First-principles data

| Formula | System | Theory | Lattice parameter a [Å] | Lattice parameter b [Å] | Average nearest-neighbor distance ⟨dNN⟩ [Å] | Thickness between the outermost atoms [Å] |
|---|---|---|---|---|---|---|
| In2PBr | atomically thin sheet | PBEsol | 3.806 | 5.471 | 2.649 | 9.393 |